Calculated properties

r2SCAN run on Co3Si (P6_3/mmc, no. 194) finished: density of states within about 0.4 eV of the Fermi level = 1.057 states/eV per atom
HSE06 run on Ni5Pd2Fe (Pbam, no. 55), neutral vacancy on the iron sublattice, 32-atom supercell (remark: doubtful: the cells may be in different spin or electronic states, so their differences needn't come from the stated change) finished: density of states within about 0.4 eV of the Fermi level = 0.306 states/eV per atom, spin polarisation near the Fermi level = -37.89 %, net spin moment of the cell = 31.09 μB
optB88-vdW run on HfLaBa2O6 (C2/m, no. 12) finished: density of states within about 0.4 eV of the Fermi level = 0.915 states/eV per atom
AM05 run on La2Pd4As3P (P-4m2) finished: density of states within about 0.4 eV of the Fermi level = 0.379 states/eV per atom